Simulation summary

ωB97X-D3(BJ) predicts that gaseous SFCl⁻ (doublet, anion of: chlorofluorosulfur) has a Hirshfeld charge of the sulfur atom of -0.16 e, a Hirshfeld charge of the fluorine atom of -0.30 e, a Hirshfeld charge of the chlorine atom of -0.53 e, a Hirshfeld spin population on the S atom of 0.78, a Hirshfeld spin population on the F atom of 0.10 and a Hirshfeld spin population on the Cl atom of 0.12.

ωB97X-D3(BJ) predicts that gaseous S(OH)2⁻ (doublet, anion of: dihydroxosulfur) (remark: the ion is at best metastable) has a Hirshfeld charge of the sulfur atom of -0.29 e, a Hirshfeld charge on each OH ligand of -0.36 e, a Hirshfeld spin population on the S atom of 0.65 and a Hirshfeld spin population ρs of each hydroxo group of 0.17.

ωB97X-D3(BJ) gives gaseous SBr⁻ (singlet, anion of: sulfur monobromide) a Hirshfeld charge of the sulfur atom of -0.67 e and a Hirshfeld charge of the bromine atom of -0.33 e.

ωB97X-D3(BJ) predicts that gaseous SOI2 (name: diiodooxosulfur) has a Hirshfeld charge of the sulfur atom of 0.31 e, a Hirshfeld charge of the oxygen atom of -0.27 e and a Hirshfeld charge on each I atom of -0.02 e.

ωB97X-D3(BJ) predicts that gaseous S(OH)2 (name: dihydroxosulfur) has a Hirshfeld charge of the sulfur atom of 0.11 e and a Hirshfeld charge on each OH ligand of -0.05 e.

ωB97X-D3(BJ) predicts that gaseous SH(NEt2)⁻ (doublet, in loosely held pieces, anion of: (diethylamido)hydridosulfur) has a Hirshfeld charge of the sulfur atom of -0.76 e and a Hirshfeld spin population on the S atom of 0.02.

ωB97X-D3(BJ) predicts that gaseous SF4Cl⁺ (singlet, cation of: chlorotetrafluorosulfur) has a Hirshfeld charge of the sulfur atom of 0.68 e, a lowest F Hirshfeld atomic charge of -0.02 e, a highest net charge on an individual fluorine atom from Hirshfeld population analysis of 0.05 e and a Hirshfeld charge of the chlorine atom of 0.27 e.

ωB97X-D3(BJ) gives gaseous SH(OEt)⁺ (doublet, cation of: ethoxohydridosulfur) a Hirshfeld charge of the sulfur atom of 0.51 e, a partial charge (Hirshfeld) of the lone H on central S of 0.15 e, an ethoxide ligand charge (Hirshfeld) of 0.34 e, a Hirshfeld spin population on the S atom of 0.63, an integrated spin density on the monoatomic H ligand of the central S (Hirshfeld partitioning) of 0.02 and a Hirshfeld spin population ρs(OEt) of 0.35.